Calculated properties

At the GGA-PBEsol level, the strontium platinum telluride SrPtTe in I4₁md shows a C33 of 150.8 GPa, a C44 of 14.97 GPa, a VRH Poisson's ratio of 0.361, a speed of sound (longitudinal, polycrystalline) of 3.430 km s⁻¹, an isotropic aggregate V_S of 1.598 km s⁻¹ and an elastic Debye temperature θ_D of 180.4 K.
At the vdW-DF2 level, RbLi₂SeCl in I4mm shows a C33 of 34.06 GPa, a C44 of 6.91 GPa and a VRH Poisson's ratio of 0.284.
At the GGA-PBEsol level, Ru5Pt in P-62m shows a C33 of 682.1 GPa, a C44 of 147.2 GPa, an orientationally averaged unscreened plasma frequency of 5.085 eV, a Drude ħω_p (ab-plane component) of 4.113 eV, an intraband plasma energy for polarisation parallel to the c axis of 6.614 eV and a ρ_0λ averaged over transport directions of 9.104 10⁻¹⁶ Ω m².
At the r²SCAN level, cristobalite-type BPO4 in I-4 shows a C33 of 177.9 GPa, a C44 of 69.98 GPa, a VRH Poisson's ratio of 0.117, a speed of sound (longitudinal, polycrystalline) of 7.377 km s⁻¹, an isotropic aggregate V_S of 4.859 km s⁻¹ and an elastic Debye temperature θ_D of 722.6 K.
According to GGA-PBEsol, ordered Mg₁.₅Zn₀.₅In in P4/mmm has a C33 of 74.41 GPa, a C44 of 12.52 GPa, an orientationally averaged unscreened plasma frequency of 9.374 eV, a Drude ħω_p (ab-plane component) of 9.551 eV, an intraband plasma energy for polarisation parallel to the c axis of 9.009 eV and a ρ_0λ averaged over transport directions of 7.778 10⁻¹⁶ Ω m².
At the GGA-PBEsol level, LuTa₂Ru₃ intermetallic in P4/mmm shows a C33 of 254.4 GPa, a C44 of 82.43 GPa, an orientationally averaged unscreened plasma frequency of 3.911 eV, a Drude ħω_p (ab-plane component) of 4.321 eV, an intraband plasma energy for polarisation parallel to the c axis of 2.922 eV and a ρ_0λ averaged over transport directions of 13.13 10⁻¹⁶ Ω m².
At the GGA-PBEsol level, ZrVAl2 in P4/mmm shows a C33 of 159.5 GPa, a C44 of 117.7 GPa, an orientationally averaged unscreened plasma frequency of 4.678 eV, a Drude ħω_p (ab-plane component) of 4.613 eV, an intraband plasma energy for polarisation parallel to the c axis of 4.805 eV and a ρ_0λ averaged over transport directions of 11.03 10⁻¹⁶ Ω m².
At the HSE level, Y₃AuCu₂ intermetallic in P4/mmm shows a C33 of 117.4 GPa, a C44 of 34.34 GPa, a VRH Poisson's ratio of 0.320, a speed of sound (longitudinal, polycrystalline) of 3.899 km s⁻¹, an isotropic aggregate V_S of 2.005 km s⁻¹ and an elastic Debye temperature θ_D of 238.6 K.
At the GGA-PBEsol level, Nb2MoRu4Ag in P4/mmm shows a C33 of 279.5 GPa, a C44 of 113.3 GPa, a VRH Poisson's ratio of 0.378, a speed of sound (longitudinal, polycrystalline) of 5.548 km s⁻¹, an isotropic aggregate V_S of 2.456 km s⁻¹ and an elastic Debye temperature θ_D of 334.3 K.
At the GGA-PBEsol level, W₃Rh₂Pt intermetallic in P4/mmm shows a C33 of 542.1 GPa, a C44 of 210.5 GPa, an orientationally averaged unscreened plasma frequency of 5.808 eV, a Drude ħω_p (ab-plane component) of 6.358 eV, a ρ_0λ averaged over transport directions of 11.06 10⁻¹⁶ Ω m² and a product of resistivity and electron mean free path in the ab plane of 9.296 10⁻¹⁶ Ω m².
At the GGA-PBEsol level, the platinum iridium nickel silicide PtIrNi₂Si₂ in P3m1 shows a C33 of 163.8 GPa, a C44 of 55.57 GPa, an orientationally averaged unscreened plasma frequency of 4.475 eV, a Drude ħω_p (ab-plane component) of 4.708 eV, an intraband plasma energy for polarisation parallel to the c axis of 3.968 eV and a ρ_0λ averaged over transport directions of 14.02 10⁻¹⁶ Ω m².
At the GGA-PBEsol level, the magnesium silver chloride MgAgCl₃ in P3̄1m shows a C33 of 24.08 GPa, a C44 of 1.29 GPa and a VRH Poisson's ratio of 0.380.